Simulation summary

SbTeI (space group C2/m), at 300 K; r2SCAN+rVV10; median group velocity of heat-carrying phonons along the direction of highest thermal conductivity 1.2 km s⁻¹; median lifetime of phonons carrying heat along the best-conducting direction 7.7 ps
Na2PdC2 (space group P-3m1), at 300 K; r²SCAN; median group velocity of heat-carrying phonons along the direction of highest thermal conductivity 5.9 km s⁻¹; median lifetime of phonons carrying heat along the best-conducting direction 3.1 ps